[DFT-PBEsol] substitutional Mn on an Mo site at the coincidence interface between tetragonal MoSi2(110) and O-terminated α-quartz SiO2(0001), one solute atom per 1.59 nm², matched at 9:7 surface cells, rotated by 19°, SiO2 strained by 4.4% and 4% (remark: not checked against measurements; an idealized interface, with no sites tried inside the SiO2; the partner has distorted): segregation energy from a substitutional site in bulk MoSi2 (negative if bound) (most stable site) = -1.04 eV